Calculated properties

compound, system, theory, dipole moment [D]
gaseous MoF2(NH2), name: amidodifluoromolybdenum, ωB97M-V without VV10//ωB97X-D3(BJ), 2.95